## HfSe3 (P2_1/m), (102) face
r2SCAN+rVV10 results
surface energy per unit area: 0.31 J/m^2

## Gd2Fe3Ni7 (C2/m), (112) face
DFT (r2SCAN) results
surface energy per unit area: 2.04 J/m^2

## In3SnO6 (Ibca), (101) face
DFT (r2SCAN) results
surface energy per unit area: 0.66 J/m^2

## V2Mo (P-3m1), (01-11) face
DFT (r2SCAN) results
surface energy per unit area: 2.83 J/m^2

## ZnRh2O4 (Fd-3m), (100) face
DFT (r2SCAN) results
remark: may be polar
surface energy per unit area: 1.91 J/m^2

## ordered InAs0.25P0.75 (Pmn2_1), (110) face
r2SCAN+rVV10 results
surface energy per unit area: 0.73 J/m^2

## Rb3CuO2F2 (Cmcm), (010) face
r2SCAN+rVV10 results
surface energy per unit area: 0.36 J/m^2

## Na6LiSc14As7S14 (R-3), (12-35) face
DFT (r2SCAN) results
remark: may be polar
surface energy per unit area: 0.71 J/m^2

## Ir5Sn6Bi (I4mm), (111) surface
DFT (r2SCAN) results
surface energy per unit area: 1.08 J/m^2

## ScTaB4 (Pbam), (211) face
DFT (r2SCAN) results
surface energy per unit area: 2.29 J/m^2

## RbSn2P2 (R-3m), (01-15) surface
DFT (r2SCAN) results
surface energy per unit area: 0.38 J/m^2

## InSBr (Pmmn), (012) face
DFT (r2SCAN) results
surface energy per unit area: 0.13 J/m^2

## ordered Ga0.5Al0.5SiAs (P6_3mc), (21-30) face
r2SCAN+rVV10 results
surface energy per unit area: 1.18 J/m^2

## Lu3BiMo2O12 (P-1), (01-1) face
r2SCAN+U results
surface energy per unit area: 0.75 J/m^2

## Ca2Pb3Si3O11 (P-6), (10-11) face
DFT (r2SCAN) results
remark: may be polar
surface energy per unit area: 0.79 J/m^2

## CaBiTe4 (P-3m1), (01-14) face
DFT (r2SCAN) results
surface energy per unit area: 0.33 J/m^2

## KLiMgSbP (P4/nmm), (102) face
r2SCAN+rVV10 results
surface energy per unit area: 0.62 J/m^2

## Sc2O2Te (P-3m1), (01-11) face
DFT (r2SCAN) results
surface energy per unit area: 0.39 J/m^2

## CaCo2Si2 (I4/mmm), (001) face, nonmagnetic calculation
DFT (PBEsol) results
surface energy per unit area: 1.48 J/m^2

## LiMg4Cd2Ga (I4/mcm), (411) surface
DFT (r2SCAN) results
surface energy per unit area: 0.69 J/m^2

## Ca4YO5 (I4/m), (310) surface
DFT (r2SCAN) results
surface energy per unit area: 0.67 J/m^2

## ZnGaAlSiAs4 (I-4), (100) surface
DFT (r2SCAN) results
surface energy per unit area: 1.03 J/m^2

## 8H-SiC, (21-30) face
DFT (r2SCAN) results
surface energy per unit area: 3.01 J/m^2
lab value: SiC (hexagonal, P63mc): mean surface energy 3 J/m²

## Zr6N7 (R-3), (02-21) face
DFT (r2SCAN) results
surface energy per unit area: 1.59 J/m^2

## CsMgBr3 (Pm-3m), (210) face
DFT (r2SCAN) results
surface energy per unit area: 0.20 J/m^2

## LuYCo4 (Immm), (101) surface
DFT (r2SCAN) results
surface energy per unit area: 1.88 J/m^2

## Ta3Mo4Re2Fe (P4/mmm), (105) face
DFT (r2SCAN) results
surface energy per unit area: 3.02 J/m^2

## TiSe5 (P2_1/m), (100) face
r2SCAN+D4 results
surface energy per unit area: 0.07 J/m^2

## Cs2ZnPb (P6_3/mmc), (0001) face
DFT (r2SCAN) results
surface energy per unit area: 0.05 J/m^2

## CoGa2S4 (I-4), (110) surface
DFT (r2SCAN) results
remark: may be polar
surface energy per unit area: 0.74 J/m^2

## orthorhombic perovskite BaHfS3, (001) face
r2SCAN+rVV10 results
surface energy per unit area: 0.80 J/m^2

## B11 TiCu, (110) face
DFT (r2SCAN) results
surface energy per unit area: 2.01 J/m^2